Within r2SCAN, CrB-type niobium monoboride (Cmcm, no. 63) is found to have a surface energy of the lowest termination of the easiest face at the B-rich limit of 3.47 J/m² and a work function of the lowest termination of the easiest face at the B-rich limit of 3.95 eV.
Within r2SCAN, tetragonal Ta2B (ditantalum boride) (I4/m, no. 87) is found to have a surface energy of the lowest termination of the easiest face at the B-rich limit of 2.82 J/m² and a work function of the lowest termination of the easiest face at the B-rich limit of 4.93 eV.